Computed values

Crystal	Symmetry	Case	Theory	Remark	ρ0λ along c [10⁻¹⁶ Ω m²]
TaVMoC2	R3m	-	PBE	-	7.146
CaNi2Ge2	I4/mmm	-	PBEsol	-	11.09
Pd2Mg3	P-3m1	on the lattice of Pd2In3	PBEsol	-	10.10
ThCr2Si2-type BaRu2As2	-	-	PBEsol	-	30.91
SrRh2P2	I4/mmm	-	PBE	-	16.43
Au2SnBi	P-6m2	-	PBEsol	-	12.79
HfCo2Si2	I4/mmm	-	PBE	-	8.325
CaPd2Ge2	I4/mmm	-	PBE	-	11.60
LaPt2B2C (lanthanum platinum borocarbide)	I4/mmm	-	PBE	-	10.88
TiWN	P4/nmm	-	PBEsol	-	39.23
BaPtCd	P-6m2	-	PBEsol	doubtful	38.40
SrPd2Ge2	I4/mmm	-	PBEsol	-	11.74